Computed values

HSE06 gives TiTaMo2(1 1 0) surface (P4mm) (8.9 Å film) (remark: doubtful: it includes the strain energy of another functional's geometry) a surface energy of 2.60 J/m2. EV93 predicts that a (001) film of Ba2CuP2O8 (about 13 Å thick, with S for the outermost O) has a largest spin moment on one atom of 0.574 μB. HISS predicts that the (010) surface of LaY5As6 (C2/m) (6.2 Å film) (remark: doubtful: it includes the strain energy of another functional's geometry) has a surface energy of 1.63 J/m2. rVV10 predicts that a 2D sheet of YGaI4 (C2/m) (1 layer) has a hole mass (harmonic mean over directions) of 0.679 m_e.